| compound | space group | system | functional | remark | substitutional energy [eV] |
|---|---|---|---|---|---|
| Ti₅In₂ | C2/m | Tl_In, site fraction 1/8 | r²SCAN+D3(BJ)+SOC | doubtful: it includes the strain energy of another functional's geometry | 0.44 |
| α-CoC₄N₆ | - | S_N (next to 1 C), site fraction 1/24 | HSE06 hybrid DFT | - | 1.57 |
| NaO | P63/mmc | N substituting for O, 1 in 16 | DFT (PBEsol) | - | 3.26 |
| Mg9Si5 | P63/m | Al substituting for Si (site 2 of 3), 1 in 10 | optPBE-vdW | - | 0.54 |
| InAl₂As₂Sb | Pm | Sn_In (next to 3 As and 1 Sb), site fraction 1/4 | SevenNet-l3i5+D3(BJ) (machine-learned potential) | - | 0.49 |
| RhAgF₆ | R3̄ | Bi_Ag, site fraction 1/4 | r2SCAN meta-GGA | - | -4.81 |
| α-Sr₂VO₄ | I4/mmm | Sc_V, site fraction 1/5 | r2SCAN meta-GGA | - | -2.06 |
| 15R-SiC | - | Nb_Si (site 2 of 5), site fraction 1/20 | DFT (PBEsol) | doubtful: two programs disagree under PBEsol | 3.41 |